Task: estimate the r2SCAN + spin-orbit coupling result for ScLu<sub>3</sub>O<sub>6</sub> [#148].
Answer: valence-band spin-splitting energy 0.00 meV, k-linear spin-splitting coefficient of the valence band 0.00 eV Å, energy separation of the spin-split conduction bands 0.00 meV and spin-splitting coefficient α for conduction electrons 0.00 eV Å

Task: estimate the r2SCAN + spin-orbit coupling result for MgP<sub>6</sub>N<sub>12</sub>H<sub>4</sub> [#64].
Answer: valence-band spin-splitting energy 0.00 meV, k-linear spin-splitting coefficient of the valence band 0.00 eV Å, energy separation of the spin-split conduction bands 0.00 meV and spin-splitting coefficient α for conduction electrons 0.00 eV Å

Q: What does r2SCAN + spin-orbit coupling give for CaPTe<sub>3</sub> [#14]?
A: The valence-band spin-splitting energy is 0.00 meV, the k-linear spin-splitting coefficient of the valence band is 0.00 eV Å, the energy separation of the spin-split conduction bands is 0.00 meV and the spin-splitting coefficient α for conduction electrons is 0.00 eV Å.

Q: What does r2SCAN + spin-orbit coupling give for Y<sub>2</sub>CaS<sub>4</sub> [#63]?
A: The valence-band spin-splitting energy is 0.00 meV, the k-linear spin-splitting coefficient of the valence band is 0.00 eV Å, the energy separation of the spin-split conduction bands is 0.00 meV and the spin-splitting coefficient α for conduction electrons is 0.00 eV Å.

Q: What does r2SCAN + spin-orbit coupling give for CeSrK<sub>2</sub>Se<sub>4</sub> [#10]?
A: The valence-band spin-splitting energy is 0.00 meV, the k-linear spin-splitting coefficient of the valence band is 0.00 eV Å, the energy separation of the spin-split conduction bands is 0.00 meV and the spin-splitting coefficient α for conduction electrons is 0.00 eV Å.

Task: estimate the r2SCAN + spin-orbit coupling result for K3Tl2RhO6 [C2/m].
Answer: valence-band spin-splitting energy 0.00 meV, k-linear spin-splitting coefficient of the valence band 0.00 eV Å, energy separation of the spin-split conduction bands 0.00 meV and spin-splitting coefficient α for conduction electrons 0.00 eV Å

Q: What does r2SCAN + spin-orbit coupling give for KGeH<sub>3</sub> [#11]?
A: The valence-band spin-splitting energy is 0.00 meV, the k-linear spin-splitting coefficient of the valence band is 0.00 eV Å, the energy separation of the spin-split conduction bands is 0.00 meV and the spin-splitting coefficient α for conduction electrons is 0.00 eV Å.

Task: estimate the r2SCAN + spin-orbit coupling result for AcZnSnH [P3m1].
Answer: valence-band spin-splitting energy 5 meV, k-linear spin-splitting coefficient of the valence band 0.27 eV Å, energy separation of the spin-split conduction bands 7 meV and spin-splitting coefficient α for conduction electrons 0.43 eV Å

Q: What does r2SCAN + spin-orbit coupling give for Hg<sub>5</sub>KCl<sub>11</sub> [#12]?
A: The valence-band spin-splitting energy is 0.00 meV, the k-linear spin-splitting coefficient of the valence band is 0.00 eV Å, the energy separation of the spin-split conduction bands is 0.00 meV and the spin-splitting coefficient α for conduction electrons is 0.00 eV Å.

Q: What does r2SCAN + spin-orbit coupling give for C14H12BrN5O2 [P-1]?
A: The valence-band spin-splitting energy is 0.00 meV, the k-linear spin-splitting coefficient of the valence band is 0.00 eV Å, the energy separation of the spin-split conduction bands is 0.00 meV and the spin-splitting coefficient α for conduction electrons is 0.00 eV Å.

Q: What does r2SCAN + spin-orbit coupling give for Ca6P3N [R-3]?
A: The valence-band spin-splitting energy is 0.00 meV, the k-linear spin-splitting coefficient of the valence band is 0.00 eV Å, the energy separation of the spin-split conduction bands is 0.00 meV and the spin-splitting coefficient α for conduction electrons is 0.00 eV Å.

Task: estimate the r2SCAN + spin-orbit coupling result for Li2WO3(TeO3) [P21/c].
Answer: valence-band spin-splitting energy 0.00 meV, k-linear spin-splitting coefficient of the valence band 0.00 eV Å, energy separation of the spin-split conduction bands 0.00 meV and spin-splitting coefficient α for conduction electrons 0.00 eV Å

Task: estimate the r2SCAN + spin-orbit coupling result for BaY2Si3O10 [P21/m].
Answer: valence-band spin-splitting energy 0.00 meV, k-linear spin-splitting coefficient of the valence band 0.00 eV Å, energy separation of the spin-split conduction bands 0.00 meV and spin-splitting coefficient α for conduction electrons 0.00 eV Å

Task: estimate the r2SCAN + spin-orbit coupling result for CdCs<sub>2</sub>Br<sub>3</sub>Cl [#71].
Answer: valence-band spin-splitting energy 0.00 meV, k-linear spin-splitting coefficient of the valence band 0.00 eV Å, energy separation of the spin-split conduction bands 0.00 meV and spin-splitting coefficient α for conduction electrons 0.00 eV Å

Task: estimate the r2SCAN + spin-orbit coupling result for GaBiSr<sub>3</sub>O<sub>6</sub> [#14].
Answer: valence-band spin-splitting energy 0.00 meV, k-linear spin-splitting coefficient of the valence band 0.00 eV Å, energy separation of the spin-split conduction bands 0.00 meV and spin-splitting coefficient α for conduction electrons 0.00 eV Å

Task: estimate the r2SCAN + spin-orbit coupling result for C<sub>16</sub>H<sub>14</sub>CdN<sub>4</sub>O<sub>2</sub>Se<sub>2</sub> [#14].
Answer: valence-band spin-splitting energy 0.00 meV, k-linear spin-splitting coefficient of the valence band 0.00 eV Å, energy separation of the spin-split conduction bands 0.00 meV and spin-splitting coefficient α for conduction electrons 0.00 eV Å